Crystal & Case & Theory & Remark & Result \\
\hline
methylated a-SiO$_{2}$ representing SiOCH, with surface densities of 2.8 nm⁻² for Si-CH$_{3}$ and 1.4 nm⁻² for OH & reaction [C4H9O3P]H* + Ru(EtCp)(dmpd) → [C4H9O3P]Ru(EtCp)* + Hdmpd (Ru(EtCp)(dmpd) = (2,4-dimethylpentadienyl)(ethylcyclopentadienyl)ruthenium) at a full inhibitor layer of butylphosphonic acid (bound by BuPO3H2 + OH* → PC4H10O3* + H2O; 0.7 per nm²), supercell area 1.45 nm², p$_{gas}$ = 10 Pa & transition-state theory on ωB97M-V//r2SCAN+rVV10 & not checked against measurements; from a constrained structure, not a true saddle; one patch of a glass that a learned potential made; the slab may have a lower form; the top may be a constrained point on the way into the layer; with estimated vibrations & Arrhenius activation energy E$_{a}$ with the adsorbed state as initial state, T = 250 °C 1.75 eV; log10 k$_{fwd}$ (k$_{fwd}$ in s⁻¹, adsorbed reactant) at 250 °C -3.1; log10 of the reverse rate constant in s⁻¹ at 250 °C 3.0; log10 of the reactive sticking coefficient at 250 °C -13.9 \\
MoOCl$_{3}$* dissociation to MoOCl$_{2}$* + Cl* at the (110) surface of molybdenum & - & harmonic transition-state theory on RPBE//rev-vdW-DF2 & it probably has a faster way to split & decadic logarithm of the forward rate coefficient in s⁻¹ at 200 °C 10.6; decadic logarithm of the forward rate coefficient in s⁻¹ at 300 °C 10.9; decadic logarithm of the forward rate coefficient in s⁻¹ at 400 °C 11.1; log10 of the reverse rate constant in s⁻¹ at 300 °C, per site at unit coverages 5.9; log10 of the reactive sticking probability at 300 °C 0.0 \\
W (110), bare & reaction Hf(MeCp)2Me2 → HfC13H15* + H* + H* + CH3* (in which further bonds part too; Hf(MeCp)2Me2 = dimethylbis(methylcyclopentadienyl)hafnium), supercell area 1.13 nm², p$_{gas}$ = 10 Pa & transition-state theory on rev-vdW-DF2//r2SCAN+rVV10 & this method missed its lab check on sticking probabilities; a higher saddle may lie on the way; crowded by its periodic images; other bonds change too; the adsorbed molecule has a nearly broken bond; with estimated vibrations & base-10 logarithm of the per-site net rate in s⁻¹ at 150 °C, assuming no competing reactions 4.1; base-10 logarithm of the per-site net rate in s⁻¹ at 250 °C, assuming no competing reactions 4.1; base-10 logarithm of the per-site net rate in s⁻¹ at 350 °C, assuming no competing reactions 4.0; base-10 logarithm of the per-site net rate in s⁻¹ at 450 °C, assuming no competing reactions 4.0 \\
a-Si$_{3}$N$_{4}$ with an areal density of 4.3 per nm² for NH$_{2}$ and 4.3 per nm² for NH & dimethylbis(methylcyclopentadienyl)hafnium adsorbed on a full inhibitor layer of acetic acid (bound by AcOH + NH2* → C2H3O2* + NH3; 4.3 per nm²), less one molecule per cell,, 1.16 nm² supercell & ωB97M-V//r2SCAN+rVV10 & not checked against measurements; crowded by its periodic images; one patch of a glass that a learned potential made; the slab has a lower form & adsorption energy of the intact molecule, negative when bound -1.13 eV \\